PET-OMat-S (machine-learned potential) predicts that Nb$_5$VCoRh (#25) has a shear modulus (VRH average) of 87.63 GPa, a VRH Young's modulus of 228.4 GPa, a maximum zone-centre phonon frequency ω$_{max}$ of the modelled cell of 310.9 cm^-1, an enthalpy of mixing ΔH$_{mix}$ from the Pm$\bar{3}$ end members Nb$_6$CoRh and V$_6$CoRh of 38.40 meV/atom, an isotropic Poisson ratio (VRH) of 0.303 and a longitudinal sound velocity v$_l$ (polycrystalline) of 6.002 km/s. PBEsol predicts that MnNi5Al2 (I4/mmm) has a volume of 11.3 Å³/atom. PBEsol gives the (100) Zr$_2$PtGe$_2$ surface (#127) (film thickness 6.5 Å) a γ$_{surf}$ of 1.77 J m-2. HSE06 gives TiZnBi (I4/mmm) a calculated energy band gap of 0.00 eV. PBEsol predicts that the (110) TaRu$_2$In surface (#225) (film thickness 4.5 Å) has a calculated energy band gap of 0.00 eV. TASK predicts that the F$_\text{i}^{0}$ defect in UCaO$_4$ (#166) (24 atoms per supercell) (remark: doubtful) has a net μ$_{spin}$ per cell of 0.135 Bohr magnetons and a maximum local spin moment of 0.205 Bohr magnetons. PBEsol+SOC predicts that the As$_\text{S}$ defect in Al$_2$SSe$_2$ (#109) (on 1 of 6 sublattice sites) has a net μ$_{spin}$ per cell of 1 Bohr magnetons, a maximum local spin moment of 0.350 Bohr magnetons and a largest magnitude of the atomic orbital moment μ$_L$ of 0.011 Bohr magnetons. SG4 predicts that the Ru$_\text{Ir}$ defect in arsenopyrite-type IrN$_2$ (on 1 of 12 sublattice sites) (remark: doubtful: it includes the strain energy of another functional's geometry) has a substitution energy of -0.01 eV. TM gives Mg4CuGa (I422) a DOS near E$_F$ (about ±0.4 eV) of 0.373 states/eV per atom. HSE12s predicts that O substituting for N in Ti4SiN2 (Cmcm) (1 in 12) has a DOS near E$_F$ (about ±0.4 eV) of 0.377 states/eV per atom. PET-MAD-S 1.6 (machine-learned potential) predicts that Bi substituting for As in Pa3As4 (I-43d) (1 in 16) has a substitution energy of 2.01 eV. PBEsol gives the (110) Fe$_4$Rh$_5$Zn surface (#123) (film thickness 6.3 Å) a vacuum work function of 4.97 eV. r²SCAN gives ordered ZnS$_{0.25}$Te$_{0.75}$ (#1) a unit-cell edge length a of 4.206 Å, a cell parameter along the b axis of 7.260 Å and a unit-cell parameter c of 7.267 Å. PBEsol predicts that ordered Rb$_{0.2}$K$_{0.8}$F (#12) (remark: doubtful) has a hole effective mass (harmonic mean over directions) of 2.698 m_0. LDA gives Cs2CaCl2I2 (I4/mmm) a hole effective mass (harmonic mean over directions) of 1.170 m_0. PBEsol gives the (110) Ra$_2$LaOsO$_6$ surface (#225) (film thickness 6.1 Å) (remark: not the ground state) a maximum local spin moment of 1.231 Bohr magnetons. OFR2 gives Pb substituting for Hf in Hf2Si (I4/mcm) (1 in 16) (remark: doubtful: it includes the strain energy of another functional's geometry) a substitution energy of 2.39 eV. r²SCAN gives NaCN$_4$H$_3$O (#51) (remark: doubtful) a hole effective mass (harmonic mean over directions) of 1.822 m_0. MS-PBEl predicts that a two-dimensional crystal of Te$_2$As$_2$S (#166) (2L) has a CBM depth below vacuum of 3.92 eV. LDA predicts that the As$_\text{Se}$ defect (next to 4 Zn) in ordered Cd$_{0.125}$Zn$_{0.875}$S$_{0.75}$Se$_{0.25}$ (#1) (on 1 of 4 sublattice sites) (remark: doubtful: it includes the strain energy of another functional's geometry) has a substitution energy of 2.00 eV. r2SCAN+D3(BJ) gives the (110) surface of Ca2ZnO3 (Cmc21) (11.2 Å film) (remark: doubtful: the cells may differ in a second way, such as a distortion that only some of them made, so their differences needn't come from the stated change) a calculated energy band gap of 2.27 eV. r2SCAN+SOC gives Sr$_2$PtSn$_6$ (#164) a calculated energy band gap of 0.00 eV. mBEEF gives U$_2$Ir$_2$Sn (#127) a DOS near E$_F$ (about ±0.4 eV) of 1.932 states/eV per atom, a spin polarization ratio near the Fermi energy of 62.88 % and a maximum local spin moment of 1.496 Bohr magnetons. r²SCAN predicts that a neutral Te vacancy in Cd7Se5Te2 (I-4m2) (28-atom cell) has a mean radial displacement of the defect's first coordination shell (positive outward) of -0.372 Å and a greatest distance moved by any host atom of 1.115 Å. r²SCAN predicts that the (100) Rh$_7$Al$_3$ surface (#12) (film thickness 12.8 Å) has a DOS near E$_F$ (about ±0.2 eV) of 0.926 states/eV per atom. r2SCAN+rVV10+SOC gives the Ba$_\text{Sr}$ defect in SrSc$_2$Te$_4$ (#11) (on 1 of 4 sublattice sites) (remark: doubtful: it includes the strain energy of another functional's geometry) a substitution energy of -0.21 eV. r²SCAN gives Zn$_2$Cd$_4$S$_5$Se (#1) a formation enthalpy of -0.86 eV atom⁻¹. HSE06 predicts that the O$_\text{i}^{0}$ defect in VPt$_{12}$Au$_3$ (#123) (32 atoms per supercell) has a DOS near E$_F$ (about ±0.4 eV) of 0.693 states/eV per atom. r2SCAN+rVV10 gives ordered SnPtS$_{0.5}$Se$_{3.5}$ (#8) a calculated minimum direct band gap of 0.823 eV. rVV10 gives Zr3NbTe8 (R-3m) a bulk modulus of 29 GPa. HSE06 gives the V$_\text{Al}^{0}$ defect in SrZn$_2$AlSi (#107) (pure-element reservoirs, 25-atom supercell) (remark: doubtful: it includes the strain energy of another functional's geometry) a formation energy of 1.33 eV. HSE06 predicts that RbK2TiCl6 (R-3) has a maximum local spin moment of 0.881 Bohr magnetons and an enthalpy of mixing ΔH$_{mix}$ from the R$\bar{3}$ end members K$_3$TiCl$_6$ and Rb$_3$TiCl$_6$ of 6.008 meV/atom.